monoclinic Ag5Al2 (C2/c); PET-OMAD-S (machine-learned potential); bulk modulus B0 109 GPa
cubic LiCu3 (Pm-3m); r2SCAN; bulk modulus B0 108 GPa
Np2Pd2In (P4/mbm); CHGNet 0.3.0 (machine-learned potential) (remark: not the ground state; doubtful: it relaxed to a cell whose proportions differ from the given one's by over 8%); bulk modulus B0 93 GPa
tetragonal FeRh4ZnIn2 (P4/mmm); rVV10; bulk modulus B0 163 GPa
CaLuSeS (P4mm); r2SCAN; bulk modulus B0 77 GPa
tetragonal Mg2Pt9Ir (P4/mmm); PET-OMat-S (machine-learned potential); bulk modulus B0 202 GPa
rhombohedral Cd7ZnS7Se (R3m); SevenNet-l3i5 (machine-learned potential); bulk modulus B0 54 GPa
tetragonal In2CrO6 (I-42m); MACE-MPA-0 (machine-learned potential); bulk modulus B0 130 GPa
Mn2CoPt2Fe3 (Amm2); PET-OMat-S (machine-learned potential); bulk modulus B0 154 GPa
hexagonal In2SnO (P6_3/mmc); MACE-MPA-0 (machine-learned potential); bulk modulus B0 51 GPa
rhombohedral Sr2TeI2 (R-3m); BEEF-vdW; bulk modulus B0 13 GPa
Sr2ZrTiO6 (C2/m); r2SCAN; bulk modulus B0 173 GPa
orthorhombic KTlCdSnSe4 (I222); PBEsol; bulk modulus B0 26 GPa
tetragonal Ba3PbS4 (P4/mmm); PET-OMat-S (machine-learned potential); bulk modulus B0 43 GPa
trigonal FeCo9Pd2 (P3m1); EAM (force field); bulk modulus B0 173 GPa
cubic LuCr4Cu3O12 (Im-3); PBEsol; bulk modulus B0 243 GPa
trigonal La6Co2Pt (P-31m); PBEsol; bulk modulus B0 22 GPa
MgIrF6 (R-3); PBEsol; bulk modulus B0 24 GPa
monoclinic CaPbP2O8 (C2/c); MACE-MPA-0+D3(BJ) (machine-learned potential); bulk modulus B0 63 GPa
VFe3 (Pm-3n); PBEsol (remark: doubtful); bulk modulus B0 207 GPa
cubic Co2MgSi (Fm-3m); r2SCAN; bulk modulus B0 188 GPa
tetragonal Pt2Ni2GeSi (P4mm); MACE-MPA-0 (machine-learned potential); bulk modulus B0 184 GPa
tetragonal ordered Sn0.1Ge0.3Si0.6 (I-4m2); PET-OMAD-S (machine-learned potential); bulk modulus B0 74 GPa
tetragonal Ta4Mn (I4/m); PBEsol; bulk modulus B0 222 GPa